When the band of the umbrella of CH3 bonded to Ru and Si (2 modes per cell) at the reacting site after the step SiHMe3 → SiMe3* + H* on bare Ru(0001) (1.0 nm² cell) is calculated with r2SCAN+rVV10 (remark: not checked against measurements; the product may have lower forms), the per-cell infrared absorption intensity for light polarized normal to the surface is 2.6 km/mol.
We ran PBEsol on the band of the Si-O stretch of OH bonded to Si (mixed with the antisymmetric Si-O stretch of OH bonded to Si; the higher in wavenumber of 2 such; 3 modes per cell) at the reacting site after the step O-H* + HfCl4 → O-HfCl3* + HCl on α-quartz SiO2(0001) with 9.7 geminal silanols per nm² (computational cell 1.4 nm² in area) (remark: not checked against measurements; the product may have lower forms; rough, from few k-points) and found that its sum of the two in-plane components of the infrared intensity per cell is 1200 km/mol.
When the band of the wag of BH2 bonded to two Si (mixed with the antisymmetric Si-B stretch of BH2 bonded to two Si; one mode per cell) at the reacting site after the step BH3(g) + H* → BH2* + H2(g) (at a surface Si atom) on H-covered Si(001)-2×1 (2.4 nm² cell) is calculated with r2SCAN+rVV10 (remark: not checked against measurements; other bonds also changed, which the equation doesn't show; the product may have lower forms), the per-cell infrared absorption intensity for light polarized normal to the surface is 8.5 km/mol.
When the band of the C-H stretch of CH3 bonded to N (the higher in wavenumber of 2 such; one mode per cell) at the reacting site after the step SiMe3(NMe2) → SiMe3* + NMe2* on Mo(110) with O occupying threefold hollows at half-monolayer coverage, (2×1) (computational cell 1.1 nm² in area) is calculated with rev-vdW-DF2 (remark: not checked against measurements; the product may have lower forms), the per-cell infrared absorption intensity for light polarized normal to the surface is 16 km/mol.
We ran rev-vdW-DF2 on the band of the symmetric Ru-C stretch of CH bonded to two C and Ru (one mode per cell) at the reacting site after the step O-H* + Ru(EtCp)2 → O-Ru(EtCp)* + EtCpH on hydroxylated (0001) surface of α-Al2O3 at a bridging OH coverage of 15.3 nm⁻² (computational cell 1.4 nm² in area) (remark: not checked against measurements; the product may have lower forms; less sure, as it couples to atoms that were held) and found that its per-cell infrared absorption intensity for light polarized normal to the surface is 2.1 km/mol.
We ran rev-vdW-DF2 on the band of the scissor of NH2 bonded to Hf and Si (3 modes per cell) at the reacting site after the step N-H* + HfI4 → N-HfI3* + HI on (0001) face of beta-Si3N4 carrying 6.0 NH2 sites and 6.0 NH sites per nm² (computational cell 1.5 nm² in area) (remark: not checked against measurements; the product may have lower forms) and found that its per-cell infrared absorption intensity for light polarized normal to the surface is 6.2 km/mol.
When the band of the rock of CH3 bonded to Si (mixed with the antisymmetric Si-C stretch of CH3 bonded to Si; the lower in wavenumber of 2 such; 2 modes per cell) at the reacting site after the step SiMe3(NMe2) → SiMe3* + NMe2* on bare monoclinic ZrO2(-111) (1.3 nm² cell) is calculated with r2SCAN+rVV10 (remark: not checked against measurements; the product may have lower forms), the per-cell infrared absorption intensity for light polarized normal to the surface is 0.7 km/mol.
We ran rev-vdW-DF2 on the band of the bend of OH bonded to Al, Ga and In (the higher in wavenumber of 2 such; one mode per cell) at the reacting site after the step O-H* + O-AlMe2* → (O)2AlMe* + CH4 (earlier: AlMe3 monomer binds at O-H and loses Me as CH4) on amorphous InGaZnO4 surface carrying 6.9 × 10¹⁴ OH/cm² (computational cell 1.2 nm² in area) (remark: not checked against measurements; one small patch, and a learned potential made the glass; the product may have lower forms) and found that its per-cell infrared absorption intensity for light polarized normal to the surface is 15 km/mol.